missing O atom with Cl added, near the boundary of amorphous SiO<sub>2</sub> on amorphous InGaZnO<sub>4</sub>, within non-crystalline InGaZnO<sub>4</sub>, 6.4 Å from interface no. 1 / HISS (remark: one site in one model; not checked against measurements) / binding energy E<sub>b</sub> referenced to an isolated Cl atom, positive for a bound state, with the defect charge unchanged at +1 3.96 eV / energy released on binding a free Cl atom, with the Fermi level at the conduction-band minimum of amorphous InGaZnO<sub>4</sub> 3.13 eV
SiHOCH(CH3)2 adsorbed on Si-terminated C54-TiSi2(111) / r2SCAN+rVV10//rev-vdW-DF2 (remark: the same calculation in rev-vdW-DF2 missed its lab check) / E<sub>f</sub> (vs. CH<sub>4</sub>(g), H<sub>2</sub>O(g), SiH<sub>4</sub>(g), H<sub>2</sub>(g)) 0.91 eV
gas-phase ion-pair formation e⁻ + IrCp(CO)(PF3) → IrCp(PF3)⁻ + CO⁺ + e⁻ / r2SCAN-D4//ωB97X-D3(BJ) (remark: not checked against measurements) / thermodynamic threshold (T = 0 K) 15.31 eV
reaction Rh(acac)* + H* → Rh* + Hacac* on Al/Rh-terminated RhAl(110), Hacac: acetylacetone (enol), acac: acetylacetonate / harmonic transition-state theory on r2SCAN+rVV10//rev-vdW-DF2 (remark: the same calculation in rev-vdW-DF2 missed its lab check on barriers; a much lower path may exist; an earlier saddle may be higher) / log10 k<sub>fwd</sub> (s⁻¹ per site, unit coverages) at 200 °C -7.8 / log10 k<sub>fwd</sub> (s⁻¹ per site, unit coverages) at 300 °C -4.0 / log10 k<sub>fwd</sub> (s⁻¹ per site, unit coverages) at 400 °C -1.2 / log10 of the reverse rate coefficient in s⁻¹ per surface site at 300 °C, for unit coverages of the reacting species 7.4